Calculated properties

| Crystal | Case | Functional | Remark | Mean shift in O 1s core-electron binding energy (ΔCEBE) across 8 sites, measured from the oxygen average in the defect-free film [eV] | O 1s core-level binding energy shift relative to the O average in the defect-free film (minimum over 8 sites) [eV] | XPS binding-energy shift of O 1s from the oxygen average in the defect-free film (highest value among 8 sites) [eV] | Dispersion (1 s.d.) of oxygen 1s core-level shifts among 8 sites [eV] |
|---|---|---|---|---|---|---|---|
| non-crystalline In–Ga–Zn oxide with [In]:[Ga]:[Zn] = 2:3:1 | O atom (of those within 4 Å) whose 1s level changes most at an O vacancy holding two H (charge 0) | HSE06 ΔSCF on r²SCAN geometries | not checked against measurements; a learned potential made the glass; some sites include a lasting rearrangement of the glass | -0.15 | -1.16 | 0.30 | 0.46 |